At the r2SCAN+rVV10 level, Ti–Si–Nb–O glass (15.1 at.% Ti, 10 at.% Si, 7.1 at.% Nb and 67.8 at.% O) (remark: a learned potential made the glass) shows a mean Born charge of Nb of 5.73 e, a mean Born charge of O of -2.27 e, a mean Born charge of Si of 4.01 e and a mean Born charge of Ti of 4.84 e.
According to r2SCAN+rVV10, Zn–Ga–O glass (28.3 at.% Zn, 17.4 at.% Ga and 54.3 at.% O) (remark: a learned potential made the glass) has a mean Born charge of Ga of 2.85 e, a mean Born charge of O of -2.00 e and a mean Born charge of Zn of 2.09 e.
At the r2SCAN+rVV10 level, In–Ga–O glass (38 at.% In, 2 at.% Ga and 60 at.% O) (remark: a learned potential made the glass) shows a mean Born charge of Ga of 2.84 e, a mean Born charge of In of 3.24 e and a mean Born charge of O of -2.15 e.
According to r2SCAN+rVV10, Hf–Zr–O–N glass (19.1 at.% Hf, 16.9 at.% Zr, 48 at.% O and 16 at.% N) (remark: a learned potential made the glass) has a mean Born charge of Hf of 4.96 e, a mean Born charge of N of -3.29 e, a mean Born charge of O of -2.67 e and a mean Born charge of Zr of 5.11 e.
At the r2SCAN+rVV10 level, Zn–Sn–Ga–O glass (21.8 at.% Zn, 16 at.% Sn, 3.3 at.% Ga and 58.8 at.% O) (remark: a learned potential made the glass) shows a mean Born charge of Ga of 3.04 e, a mean Born charge of O of -2.06 e, a mean Born charge of Sn of 3.97 e and a mean Born charge of Zn of 2.19 e.
At the r2SCAN+rVV10 level, amorphous Si82Zr18 oxynitride with 67% N (remark: a learned potential made the glass) shows a mean Born charge of N of -2.52 e, a mean Born charge of O of -2.15 e, a mean Born charge of Si of 3.36 e and a mean Born charge of Zr of 4.62 e.
At the r2SCAN+rVV10 level, Zr–Sc–O–N glass (34.1 at.% Zr, 5.1 at.% Sc, 31 at.% O and 29.8 at.% N) (remark: a learned potential made the glass) shows a mean Born charge of N of -3.46 e, a mean Born charge of O of -2.79 e, a mean Born charge of Sc of 3.76 e and a mean Born charge of Zr of 5.02 e.
According to r2SCAN+rVV10, La–Ba–O glass (28.3 at.% La, 14.6 at.% Ba and 57.1 at.% O) (remark: a learned potential made the glass) has a mean Born charge of Ba of 2.66 e, a mean Born charge of La of 3.90 e and a mean Born charge of O of -2.61 e.
According to r2SCAN+rVV10, SnSe glass (atomic ratio Sn:Se = 15:85) (remark: a learned potential made the glass) has a mean Born charge of Se of -0.50 e and a mean Born charge of Sn of 2.82 e.
According to r2SCAN+rVV10, SiN$_{1.333}$ glass (remark: a learned potential made the glass) has a mean Born charge of N of -2.48 e and a mean Born charge of Si of 3.31 e.
At the r2SCAN+rVV10 level, amorphous Al65Si35 oxynitride with 37% N (remark: a learned potential made the glass) shows a mean Born charge of Al of 2.77 e, a mean Born charge of N of -2.24 e, a mean Born charge of O of -1.94 e and a mean Born charge of Si of 3.13 e.
According to r2SCAN+rVV10, Y–Hf–Zr–O glass (13.9 at.% Y, 11.1 at.% Hf, 10.7 at.% Zr and 64.3 at.% O) (remark: a learned potential made the glass) has a mean Born charge of Hf of 4.82 e, a mean Born charge of O of -2.51 e, a mean Born charge of Y of 3.87 e and a mean Born charge of Zr of 5.06 e.
According to r2SCAN+rVV10, Ti–Te–O glass (9.7 at.% Ti, 23.7 at.% Te and 66.7 at.% O) (remark: a learned potential made the glass) has a mean Born charge of O of -2.36 e, a mean Born charge of Te of 4.49 e and a mean Born charge of Ti of 5.33 e.
At the r2SCAN+rVV10 level, GeSe$_9$ glass (remark: a learned potential made the glass) shows a mean Born charge of Ge of 2.33 e and a mean Born charge of Se of -0.26 e.
According to r2SCAN+rVV10, amorphous Si46H35N19 at 1.956 g/cm³ (remark: a learned potential made the glass) has a mean Born charge of H of -0.50 e, a mean Born charge of N of -2.73 e and a mean Born charge of Si of 1.51 e.
According to r2SCAN+rVV10, amorphous Al88Si12 oxynitride with 16% N (remark: a learned potential made the glass) has a mean Born charge of Al of 2.72 e, a mean Born charge of N of -2.16 e, a mean Born charge of O of -1.87 e and a mean Born charge of Si of 3.16 e.